## AgZn2InS4 [I-4, No. 82], temperature: 900, bands: hse06, carriers: holes, doping: 19
strained cells' stresses (r²SCAN) results
longitudinal modulus, as AMSET was given it: 101 GPa

## RuAsTe [P21/c, No. 14]
G₀W₀@r²SCAN (with r²SCAN's spin-orbit coupling added) results
calculated least direct gap by G0W0 with spin-orbit coupling: 1.57 eV
calculated excess of the least direct gap over the band gap by G0W0 with spin-orbit coupling: 0.26 eV